Computed values

r²SCAN+D3(BJ) gives a neutral La vacancy defect (VLa) in SrLa$_2$Ag$_2$Al$_7$ in C2/m (pure-element reservoirs, 36-atom supercell) (remark: doubtful: it includes the strain energy of another functional's geometry) a defect formation energy of 3.05 eV.
r²SCAN+rVV10 gives a neutral La vacancy defect (VLa) (6-fold site) in La$_2$CN$_3$Cl in Cmmm (pure-element reservoirs, 28-atom supercell) a defect formation energy of 7.36 eV.
r²SCAN+D3(BJ)-ATM+SOC predicts that a neutral Hf antisite on the Zr site (HfZr) in Hf$_3$ZrSb$_2$As$_2$ in P3m1 (pure-element reservoirs, 32-atom supercell) (remark: doubtful: it includes the strain energy of another functional's geometry) has a defect formation energy of 0.48 eV.
HSE06 hybrid DFT predicts that a neutral V vacancy in Ti2VCN2 in I4/mmm (30-atom cell, from the pure elements) (remark: doubtful: it includes the strain energy of another functional's geometry) has a defect formation energy of 3.51 eV.
r2SCAN meta-GGA gives a neutral In-on-As antisite (site 2 of 4) in InGa3As4 in P3m1 (32-atom cell, from the pure elements) (remark: doubtful) a defect formation energy of 2.05 eV.
r²SCAN+SOC gives a neutral C interstitial in TaIrSi in Pnma (24-atom cell, from the pure elements) (remark: doubtful: it includes the strain energy of another functional's geometry) a defect formation energy of 2.16 eV.
DFT (PBEsol) gives a neutral S vacancy (site 2 of 2) in Pb8S4Se3Te in P-1 (32-atom cell, from the pure elements) a defect formation energy of 2.12 eV.
HSE06+D3(BJ) predicts that a neutral Zn antisite on the Sn site (ZnSn) in CdSnZn$_2$O$_4$ in Pm (pure-element reservoirs, 32-atom supercell) (remark: doubtful: it includes the strain energy of another functional's geometry) has a defect formation energy of 0.80 eV.
r2SCAN meta-GGA predicts that a neutral Te vacancy defect (VTe) (site 1 of 3) in Zn$_4$STe$_3$ in P1 (pure-element reservoirs, 32-atom supercell) has a defect formation energy of 3.14 eV.
DFT-LDA gives a neutral Mo antisite on the Te site (MoTe) (next to 1 Mo and 2 W) in a sheet of W$_2$MoS$_4$Te$_2$ (pure-element reservoirs, 27-atom supercell) (remark: doubtful: it includes the strain energy of another functional's geometry) a defect formation energy of 4.73 eV.
r²SCAN+D3(BJ)-ATM gives a neutral Ta vacancy defect (Va$_\text{Ta}$) in VTaO$_4$ in I4$_1$md (pure-element reservoirs, 36-atom supercell) (remark: doubtful: it includes the strain energy of another functional's geometry) a defect formation energy of 7.23 eV.
r2SCAN meta-GGA predicts that a neutral Ti-on-Ru antisite in Ti3Ru2Cu in P4/mmm (24-atom cell, from the pure elements) has a defect formation energy of 2.16 eV.
r²SCAN+D3(BJ) predicts that a neutral Nb vacancy defect (VNb) (site 3 of 6) in Nb$_{14}$WPt in Cmmm (pure-element reservoirs, 32-atom supercell) has a defect formation energy of 3.62 eV.
optB88-vdW gives a neutral Au vacancy defect (VAu) in Sr$_2$AuGe$_3$ in Fmmm (pure-element reservoirs, 24-atom supercell) (remark: doubtful: it includes the strain energy of another functional's geometry) a defect formation energy of 1.06 eV.
HSE06 hybrid DFT gives a neutral Hf vacancy defect (VHf) in HfZr$_2$Pd in P4/mmm (pure-element reservoirs, 32-atom supercell) (remark: doubtful: it includes the strain energy of another functional's geometry) a defect formation energy of 3.00 eV.
DFT (PBEsol) gives a neutral O vacancy defect (VO) (next to 1 Cu and 3 Ga) in CuGa$_5$O$_8$ in F$\bar{4}$3m (pure-element reservoirs, 28-atom supercell) a defect formation energy of 3.86 eV.
PET-MAD-S 1.6 (machine-learned potential) predicts that a neutral Sb antisite on the Ga site (SbGa) in Hf$_5$Ga$_2$Sb in Fmmm (pure-element reservoirs, 32-atom supercell) has a defect formation energy of -0.17 eV.
PET-OMat-S (machine-learned potential) gives a neutral Se antisite on the Sb site (SeSb) (site 2 of 2) in Ge$_3$Sb$_2$Se$_2$Te$_4$ in Cm (pure-element reservoirs, 33-atom supercell) (remark: doubtful: it includes the strain energy of another functional's geometry) a defect formation energy of 0.68 eV.
DFT (PBEsol) predicts that a neutral Al vacancy defect (VAl) in Sc$_2$AlSi$_2$ in Immm (pure-element reservoirs, 40-atom supercell) has a defect formation energy of 1.84 eV.
PET-MAD-S 1.6 (machine-learned potential) gives a neutral Sc vacancy in Sc2Te3 in Immm (45-atom cell, Te-rich) a defect formation energy of 1.01 eV.
LAK predicts that a neutral Cs vacancy defect (VCs) (11-fold site) in Cs$_4$BeP$_2$ in R$\bar{3}$m (pure-element reservoirs, 28-atom supercell) (remark: doubtful: it includes the strain energy of another functional's geometry) has a defect formation energy of 1.75 eV.
r2SCAN meta-GGA gives a neutral F vacancy in Tl2TiFCl4 in P4/mmm (32-atom cell, from the pure elements) a defect formation energy of 6.42 eV.
PET-OMat-S (machine-learned potential) gives a neutral Ca vacancy defect (VCa) in CaMg$_2$Au$_2$ in P4/mmm (pure-element reservoirs, 30-atom supercell) a defect formation energy of 2.83 eV.
r2SCAN meta-GGA gives a neutral Sb vacancy defect (VSb) (site 3 of 7) in Ti$_4$GeSb$_7$ in Pm (pure-element reservoirs, 24-atom supercell) a defect formation energy of 1.83 eV.